Bi2S3Sb2Te3, atomically thin sheet
functional: HSEsol
ionization potential: 5.81 eV

ordered InSe0.5S0.5 (#160), atomically thin sheet, 2-layer stack
functional: r2SCAN+D3(BJ)
remark: doubtful
ionization potential: 6.25 eV